PBEsol gives VMoGe4 (Cmmm) a V/N of 15 Å^3/atom.
r²SCAN+D3(BJ) predicts that Ti2HfS6 (P-31m) (cell parameters taken from HfNb2S6) has a mean nearest-neighbour (NN) spacing of 2.434 angstrom and a Ti-site bond length averaged over the 6 nearest neighbours of 2.424 angstrom.